DFT results

Mg<sub>3</sub>SeTe<sub>2</sub> (#44) | DFT (LDA) | calculated minimum direct band gap: 2.143 eV
SnSiC<sub>2</sub> (#115) | hybrid DFT (HSE06) | calculated minimum direct band gap: 2.768 eV
Sn<sub>2</sub>SiS<sub>4</sub> (#14) | DFT (LDA) | calculated minimum direct band gap: 1.816 eV [observed: band gap 2.0 eV (monoclinic)]
In2GaAlO6 (R3), +2% biaxial strain in the (0001) plane | HSE06@PBE | calculated minimum direct band gap: 3.713 eV
GeSi<sub>2</sub>N<sub>4</sub> (#9) | HSE06@PBE | calculated minimum direct band gap: 5.090 eV
SnGe<sub>2</sub>Se<sub>3</sub> (#8), [001], [010] shear strain component = +1.5% | HSEsol | calculated minimum direct band gap: 0.418 eV
InScAl<sub>2</sub>N<sub>4</sub> (#156) | hybrid DFT (HSE06) | calculated minimum direct band gap: 2.684 eV
GeSi3O8 (C2), -2.25% biaxial strain in the (001) plane | HSE06@PBE | calculated minimum direct band gap: 6.635 eV
W<sub>3</sub>MoSe<sub>7</sub>Te (#8), [001], [010] shear strain component = +1.12% | PBE0 | calculated minimum direct band gap: 2.334 eV
NaICl<sub>2</sub> (#166) | HSEsol | calculated minimum direct band gap: 3.407 eV
YGaN<sub>2</sub> (#156) | GW (G0W0 from PBE) | calculated minimum direct band gap: 1.701 eV
2H-AlN | DFT-PBEsol | calculated minimum direct band gap: 3.971 eV [observed: band gap 6.1 eV (wurtzite, 0 K)]
MoW<sub>3</sub>Se<sub>8</sub>, atomically thin sheet | DFT-PBEsol | calculated minimum direct band gap: 1.580 eV
B6P (R-3m), +1% biaxial strain in the (10-10) plane | revPBE | calculated minimum direct band gap: 2.514 eV
Mg<sub>2</sub>Zn<sub>3</sub>O<sub>5</sub> (#44) | hybrid DFT (HSE06) | calculated minimum direct band gap: 3.142 eV [observed: Zn0.6Mg0.4O (alloy, wurtzite, P63mc): optical gap 4.35 eV (film, 298 K, approximate, excitonic absorption edge, barrier layers, optical transmittance)]
YLuO<sub>3</sub> (#156), uniaxial strain ∥ [0001]: +2.4% | GW (G0W0 from PBE) (remark: doubtful: the result may have an error that comes from the set-up or the analysis) | calculated minimum direct band gap: 4.395 eV
hexagonal La2O2S (P-3m1), +2.4% biaxial strain in the (10-10) plane | HSE06@PBE | calculated minimum direct band gap: 4.594 eV
Ca3SbN (Pm-3m) | DFT-PBEsol | calculated minimum direct band gap: 0.316 eV
K2TaNbO6 (Fm-3m), at 7.5 GPa | HSE06@PBE | calculated minimum direct band gap: 3.782 eV
Sc<sub>2</sub>InAlN<sub>4</sub> (#10), uniaxial strain ∥ [001]: +1.5% | mBJ | calculated minimum direct band gap: 2.356 eV
InBN<sub>2</sub> (#189) | HSE06@PBE | calculated minimum direct band gap: 2.458 eV
KYHf2O6 (Amm2) | DFT-PBEsol | calculated minimum direct band gap: 4.409 eV
Ca<sub>2</sub>BiTaO<sub>6</sub> (#14) | DFT-PBE (remark: doubtful: the gap is so narrow that the bands may be crossed or inverted) | calculated minimum direct band gap: 0.064 eV
stannite-type copper zinc germanium sulfide, at 4 gigapascals | SCAN | calculated minimum direct band gap: 0.888 eV [observed: Cu2ZnGeS4 (stannite, I-42m) at ambient pressure: band gap 2.25 eV (300 K, direct)]
zinc-blende GaAs | hybrid DFT (HSE06) | calculated minimum direct band gap: 1.400 eV [observed: band gap 1.42 eV (298 K, direct)]
beta-Ge<sub>3</sub>N<sub>4</sub> (#176), starting from the P63 structure | DFT-PBEsol | calculated minimum direct band gap: 2.087 eV
K<sub>2</sub>BiSbO<sub>6</sub> (#146), (10-10) plane strained biaxially by -1.5% | DFT-PBEsol | calculated minimum direct band gap: 1.567 eV
NaCl-type NaBr | GW (G0W0 from PBE) | calculated minimum direct band gap: 6.765 eV [observed: band gap 7.5 eV (rock-salt, approximate)]
LaSbO3 (P21/m) | r²SCAN+rVV10 | calculated minimum direct band gap: 2.296 eV
BaCaTi<sub>2</sub>O<sub>6</sub> (#225), constrained to the BaPbTi<sub>2</sub>O<sub>6</sub> lattice | DFT-PBEsol | calculated minimum direct band gap: 1.778 eV
KAuF<sub>4</sub> (#140) | HSE06@PBE | calculated minimum direct band gap: 4.540 eV
La2ScAlO6 (P4/mmm), on the lattice of La2FeAlO6 | DFT-PBE | calculated minimum direct band gap: 2.915 eV